Within HSE06, an O vacancy near the interface of orthorhombic HfO2(100) on amorphous Al2O3 (0.1 Å into the amorphous Al2O3 from interface 2, at a site bonded to 2 Al + 2 Hf) (remark: one site in one model; a lower structure may be missing; this method missed its lab check) is found to have a defect charge transition energy (+2/0) above the valence band edge of orthorhombic HfO₂ of 4.24 eV, a (+2/0) transition level below the conduction band minimum of orthorhombic HfO₂ of 1.79 eV, a (+2/0) charge transition level above the a-Al₂O₃ VBM of 3.75 eV and an Ec − E(+2/0), amorphous Al₂O₃ of 1.69 eV.